Calculated properties

1. Zr on Si's site near the interface of orthorhombic Hf0.5Zr0.5O2(100) on amorphous SiO2, 1.1 Å into the amorphous SiO2 from interface 1, at a site bonded to 4 O: HISS (remark: one site in one model; the same calculation in HSE06 missed its lab check) effective correlation energy U (negative for negative-U behavior), charge state 0 4.95 eV
2. rutile TiO2 with 1 Bi for Ti and 1 interstitial H in 16 formula units, lowest arrangement found, stress-free, space group P1: r2SCAN+rVV10 (remark: not checked against measurements; the rutile cell can't hold a distortion that may lower it) mean titanium–ligand distance 1.953 Å, min. Ti bond length 1.842 Å, effective coordination number (ECoN) of Ti 5.8, max. Ti displacement from ideal site 0.22 Å, mean bismuth–ligand distance 2.248 Å, min. Bi bond length 2.230 Å
3. Si3N4(0001) (β phase, NH2: 6.0 nm⁻², NH: 6.0 nm⁻²), Si atom (in H8NSi3; bonded to 2 H and N, and to N of the surface) of the adsorbed product of the step N-H* + SiH3(NSi2H6) → N-SiH2(NSi2H6)* + H2, adsorbed at an areal density of 0.67/nm²: PBEsol ΔSCF on r2SCAN+rVV10 geometries (remark: not checked against measurements; the product may have lower forms) ΔE_B(Si 2p3/2) relative to gaseous SiH3(NSi2H6) (reference Si bound to 3 H and N) -1.85 eV
4. oxygen vacancy in amorphous In–Sn–O (In:Sn = 9:1): DD-PBE0 (remark: a learned potential made the glass; leaves out levels buried in the valence band; some of its traps are shallow in r2SCAN, and may ionise in a larger cell) site-to-site spread (SD) of the occupied defect Kohn-Sham eigenvalue, charge state 0 0.36 eV
5. HCOOH* → HCO* + OH* on Ru(10-15) precovered with 8.9 O atoms/nm², periodic surface cell of 1.35 square nanometres: harmonic transition-state theory on RPBE//rev-vdW-DF2 (remark: the layer rearranges into a higher form than its reference, and a lower one may exist; the barrier may be too high, as the path starts above the reactants' lowest state; the search may have missed a lower arrangement of the layer) log10 of the site-normalized backward rate constant in s⁻¹ at unit coverages, 300 °C 2.0
6. Si(100)-(2×1) slab with one NH2 at the same end of every dimer in a row and one H at the opposite end, Si atom (bonded to 2 H and 2 I, and to N of the surface) of intact adsorbed SiH2I2, adsorbed at an areal density of 0.85/nm²: r2SCAN ΔSCF on r2SCAN+rVV10 geometries (remark: its lab check passed, but had no case like this; at best metastable, as a reacted form is lower) Si 2p3/2 BE (vs. E_vac of the adsorbate-free surface, one-point calibration to experiment) 105.49 eV, XPS chemical shift of Si 2p3/2 from the substrate component 2.24 eV, initial-state part of BE(Si 2p3/2) − BE(substrate Si 2p3/2) 1.18 eV, final-state component of the Si 2p3/2 CLS (referenced to the substrate line) 1.06 eV
7. hexagonal lanthanum(III) oxide [P-3m1], O-site F (F_O), on O bonded to 6 La at 2.73 Å on average, magnetization 0 μB per cell at charge +1 and 1 μB per cell at charge 0: HISS (remark: such values missed their lab check) E_rel (q = +1, from the q = 0 geometry) 1.08 eV, S_HR in charge state +1, from the geometry of charge state 0 30, effective phonon energy at charge +1, +1/0 configuration coordinate 30 meV, effective phonon energy at charge 0, +1/0 configuration coordinate 28 meV
8. hexagonal carborundum [P6_3mc], N_Si at the C-core 30° Shockley partial in the basal plane, 4H polytype, Burgers vector 1/3⟨1-100⟩, line along ⟨11-20⟩, glide plane (0001), core structure: glide set, with its core atoms paired along the line, one defect per 12.3 Å of line: dielectric-dependent r2SCAN hybrid on r2SCAN geometries (remark: the same calculation in r2SCAN missed its lab check in Si) defect–dislocation binding energy at midgap E_F, q = 0 at the core and q = +1 in the bulk, positive for attraction 1.80 eV
9. Zn-Sn co-doped h-BN-like GaN (16.7% Zn, 16.7% Sn of cation sites), constrained to be planar, no applied stress, one SQS realization with cell contents Ga32Zn8Sn8N48: HSE06 on r2SCAN+rVV10 geometries (remark: not checked against measurements) valence-band maximum relative to that of the wurtzite phase, aligned at the anions 0.10 eV, LUMO level relative to the wurtzite phase's LUMO, aligned at the anions 0.07 eV
10. c-indium sesquioxide, O-site Se (Se_O), charge state +4, Se relaxed off-center, resembling an interstitial–vacancy pair: r2SCAN on-site force constant of Se along the softest direction 8.6 eV/Å², on-site IFC of Se (intermediate axis) 23.4 eV/Å², largest eigenvalue of the on-site force-constant matrix of Se 28.8 eV/Å²
11. rutile TiO2 with 1 Ti replaced by Pb and 2 by Ta in a supercell of 16 formula units, stress-free P1 phase, most stable arrangement tested, ideal rutile frame with a ≤ b, single-domain state at fixed strain and 0 K: r2SCAN+rVV10 with PBEsol's Born charges and ε∞ (remark: this method missed its lab check; the rutile cell can't hold a distortion that may lower it; the cell is polar, so this may be a frozen ferroelectric's response; the gap is narrow, which makes responses unsure; undoped rutile TiO2 comes out much too soft) minimum principal static relative permittivity 78.3, second-largest eigenvalue of the total (electronic + ionic) dielectric tensor 208, static dielectric constant κ along the highest-permittivity principal axis 321
12. cristobalite-like germanium(IV) selenide [I-42d], Au interstitial (Au_i): HSE06 closest gold–selenium distance, charge state +1 2.58 Å, closest gold–selenium distance, charge state 0 2.55 Å
13. bare (100)-oriented MgO surface, ordered monolayer of the phosphonic acid C6H7O3P (R-PO(OH)2 → RPO3H* + H*, R = phenyl, H* on a surface anion), 3.79 × 10¹⁴ molecules/cm², 2 per cell: BEEF-vdW on rev-vdW-DF2 geometries (remark: not checked against measurements; protons moved, so the layer isn't quite the equation's product; the molecules pull a cation off the surface, and may etch it) SAM formation energy per molecule vs the unfunctionalized surface and gas-phase precursor (negative if exothermic) -2.51 eV
14. near-interface Si dangling bond (three N neighbours) with an extra Cl, Si3N4 on polar-face Al0.25Ga0.75N, 1.0 Å deep in a-Si3N4 on N-face Al0.25Ga0.75N (000-1), interface 2: HISS (remark: one site in one model; the site was built around H, so may be tight; a lower structure may be missing; not checked against measurements) passivation reaction energy relative to Cl2 molecules, with the Fermi level at Al0.25Ga0.75N midgap (negative if exothermic) -1.41 eV, passivation ΔE (exothermic negative) for reaction with HCl giving off 1/2 H2, Fermi level at gap center of Al0.25Ga0.75N -0.39 eV
15. low-density amorphous InGaZnO4 (4.75 g/cm³), O atom (neighbours Ga at 1.83 Å (which has 4 O), Zn at 1.88 Å (4 O), In at 2.26 Å (5 O); 3.76 Å from the defect) at an O vacancy holding two H (charge 0; as two H on metals; the missing O was bonded to 1 In and 3 Zn; nearest metals Zn at 1.8 Å, In at 1.9 Å, Zn at 2.0 Å, Zn at 3.2 Å and Zn at 3.2 Å): r2SCAN (remark: such values missed their lab check; a learned potential made the glass; includes a lasting rearrangement of the glass) C_Q(¹⁷O) 4.55 MHz, EFG tensor asymmetry 0.49
16. α-quartz SiO2 [P3221], F on O's site next to a vacancy of O, net spin 1 μB at charge +2 and 0 μB at charge +1, in a metastable form at charge +1: r2SCAN (remark: one charge is never the lowest (negative U); the pair isn't bound at some charges) total mass-weighted distortion ΔQ (+2/+1) 3.70 amu^½ Å, largest atom displacement on changing charge state, +2/+1 0.56 Å
17. antiferrodistortive strontium titanium oxide, F–Al complex (F_O–Al_Ti), charge +1, spin 1/2, on the O site with 4 Sr and 2 Ti at a mean 2.49 Å, about C1 symmetry, nucleus: F with 1 Al at 2.00 Å, 1 Ti at 2.20 Å and 2 Sr at 2.64 to 2.72 Å, part of the defect, 2.64 Å from the atom with the most spin: DD-PBE0 on HSE06 geometries (remark: some of the distortion may be the host's own) isotropic part of the fluorine-19 hyperfine coupling -15.5 MHz, ¹⁹F dipolar hyperfine coupling T (A∥ = A_iso + 2T) 1.06 MHz, Voronoi spin population of the atom -0.003 electrons
18. a-Ga-Zn-O (cation ratio Ga:Zn = 1:5), O atom (bonded to 1 Ga and 2 Zn; 3.03 Å from the defect) at an O vacancy (charge +2; the missing O was bonded to 1 Ga and 2 Zn; nearest metals Zn at 1.8 Å, Zn at 1.8 Å, Ga at 2.9 Å, Zn at 3.1 Å and Zn at 3.5 Å): LAK on r2SCAN geometries (remark: such values missed their lab check; a learned potential made the glass) C_Q(¹⁷O) 3.98 MHz
19. the aqueous conversion of [Mn(C3H3O4)(H2O)4]⁺ (octahedral, sextet, ligand bound by 2 carboxyl O, protonated at carboxyl O) to [Mn(C3H3O4)(H2O)5]⁺ (octahedral, sextet, ligand bound by 1 carboxyl O, protonated at carboxyl O), balanced by liquid water; ligand, in any protonation state: malonate: r2SCAN-D4/SMD//B3LYP-D4 with no outer waters (remark: not checked against measurements) standard free energy change ΔG° at 25 °C 0.1 kJ/mol
20. Co(acac)3 adsorbed on Si-terminated CoSi2(111) precovered with 6.1 Co per nm², 1.49 nm² cell, acac: acetylacetonate: rev-vdW-DF2 (remark: this method missed its lab check on clean surfaces) chemisorption or physisorption energy (negative if bound) -2.30 eV, change in adsorption energy relative to the clean surface (positive = weaker binding) -1.37 eV
21. adsorbate-free Ir(111), gain peak (mostly the Ir-H stretch of IrH bonded to 9 Ir) in the infrared difference spectrum (after less before, reacting groups only, field normal to the surface, 20 cm-1 line width) of the step H2O → OH* + H* (H2O dissociates at a bond to H), slab model with a cell area of 1.0 nm²: r2SCAN+rVV10 (remark: such values missed their lab check in r2SCAN+rVV10; the product may have lower forms) harmonic vibrational frequency 2134 1/cm
22. rearranged bare monoclinic ZrO2(001) after replacement of 2.8 O/nm² with 2 Br each, in-plane supercell area: 1.07 nm2: rev-vdW-DF2//r2SCAN+rVV10 (remark: a rebuilt layer, which a real surface needn't reach) vacuum level offset between the modified and unmodified surfaces (modified minus unmodified), referenced to the bulk-like region of the slab 0.21 eV
23. amorphous In-Ga-Zn oxide (In:Ga:Zn = 1:1:4), O atom (neighbours Ga at 1.85 Å (which has 4 O), Zn at 1.91 Å (4 O), In at 2.11 Å (5 O)), defect-free, quenched sample 5: r2SCAN ΔSCF (remark: not checked against measurements; a learned potential made the glass) oxygen 1s core-level binding energy minus its mean value in the film without defects -0.41 eV
24. antipolar o-ZrO2 (001) film (Pbca, freestanding, 6 cation layers thick), indices based on a 10.1 × 5.3 × 5.1 Å cell, adsorbate-free, 1 Ti on the Zr sublattice per 53 Å² cell, dopants in the second cation plane from the surface: r2SCAN+rVV10 (remark: not checked against measurements; includes a lasting rearrangement of the host) solution energy relative to rutile TiO2 and monoclinic ZrO2 0.310 eV per Ti, vacuum-level offset of the doped film minus that of the undoped film (dopant-side face relative to the opposite face) 0.71 eV
25. germanium (100)-(2×1) surface with one SH group and one hydrogen atom per dimer and the groups lined up on one side of the row, those unreacted S-H bonds that were held in place (1 per cell) around the step S-H* + Hf(NMe2)4 → S-Hf(NMe2)3* + HNMe2, slab model with a cell area of 1.3 nm²: finite-field PBEsol (remark: not checked against measurements; each bond is taken as a local mode) total integrated IR intensity of their stretching bands before the step (out-of-plane polarization) 0.0 km/mol
26. amorphous oxide with a metal composition of In:Ga:Zn = 3:2:1, O atom (bonded to 1 Ga and 2 Zn; to 1 Ga and 3 Zn without the defect; 2.61 Å from the defect) at interstitial H (charge -1; as H on metal; nearest metals Zn at 1.6 Å, In at 1.9 Å, In at 2.8 Å, Ga at 3.1 Å and In at 3.4 Å): r2SCAN (remark: not checked against measurements; a learned potential made the glass; usually not the lowest form at this charge; includes a lasting rearrangement of the glass; without the cell's charged background, about 0.2 eV higher per unit of positive charge; with the core hole its sign may differ) initial-state O 1s binding energy relative to the average for oxygen in the defect-free film -0.89 eV, initial-state chemical shift of the O 1s XPS binding energy from the same atom's defect-free value -0.57 eV
27. reaction Ti(N(CH3)2)3(Cp)* → Ti(CH3NCH2)(N(CH3)2)2(Cp)* + H* on Si-terminated C54-TiSi2(111) precovered with 8.8 Si per nm², periodic surface cell of 1.82 square nanometres: r2SCAN+rVV10//rev-vdW-DF2 (remark: the same calculation in rev-vdW-DF2 missed its lab check on clean surfaces' barriers; the barrier may be too high, as the path starts above the reactants' lowest state; the search may have missed a lower arrangement of the layer) reaction barrier measured from the adsorbed reactant 1.12 eV, transition-state energy relative to the gas-phase reactant -0.51 eV, ΔE_a,app (covered − clean), with gas-phase reference states -0.27 eV
28. 2×1-reconstructed Si0.5Ge0.5(100) surface, one Cl per dimer atom, etch step (*Ge)(*Si)GeCl2 + Cl(g) → (*Si)GeCl3 + *Ge• (Cl• breaking the Ge-Ge back bond; once the site has reacted with 1 Cl2), at a site where one Ge atom starts bonded to Cl at 2.18, Cl at 2.27, Si at 2.44, Ge at 2.53 Å, 1.22 nm² cell: r2SCAN+rVV10 (remark: includes the strain of a crowded layer; one random arrangement of the alloy; the saddle may be that of another motion) change in zero-point energy from the adsorbed state to the transition state 0.00 eV
29. hydroxylated SnO2(110) surface of rutile carrying 4.7 terminal plus 4.7 bridging OH per nm², surface O atom (bonded to 2 Sn, and to Ga of the adsorbate; 0.7 Å below the adsorbate-free surface's top heavy atom) beside the adsorbed product of the step O-GaMe2* + H2O → O-GaMe(OH)* + CH4 (earlier: GaMe3 binds at O-H and loses Me as CH4), adsorbed at an areal density of 0.78/nm²: r2SCAN on r2SCAN+rVV10 geometries (remark: the product may have lower forms) Bader charge on O in the ground state -1.29 e, O Bader charge (core-hole state, incl. hole charge) -0.79 e
30. tetragonal ditantalum silicide [I4/mcm], free-standing (100) nanofilm (thickness 0.72 nm), 7 atomic layers, Si-terminated on both sides, T = 300 K, transport along [001]: RPBE on rescaled r2SCAN geometries (remark: not checked against measurements) ballistic conductance per unit width 8.03 G₀/nm, Sharvin conductance per unit area 0.856 ×10¹⁵ S/m², ballistic conductance per unit area relative to bulk 1.72, fraction of bulk conductivity at the same constant scattering time 1.88
31. 2H-MoTe2 (P63/mmc) substitutionally doped with vanadium to 4.1×10²⁰ cm⁻³ (3.12% of the molybdenum sites), bulk layered structure, periodically repeated neutral impurities, r2SCAN+rVV10 lattice of the pure host, spin-orbit coupling not included: r2SCAN on r2SCAN+rVV10 geometries (remark: the same calculation in HSE06 missed its lab check) optical mass m_opt of the pristine host in the rigid-band approximation (RBA) at equivalent hole doping 1.33 m₀, unscreened ħω_p (undoped host, rigid bands, same hole concentration) 0.649 eV
32. 2H-tungsten(IV) selenide, vacancy–O complex (V_Se–O_Se), 2H polytype, at the measured lattice, charge -1, Cs but nearly C3v symmetry, local vibrational mode: the 3rd highest of 3: r2SCAN fraction of the mode's kinetic energy localized on the defect's O atom 0.95, squared amplitude of the normalized mass-weighted eigenvector on a W atom 2.06 Å from the defect O 0.03, angle between the c axis and the displacement of the defect O atom 83 °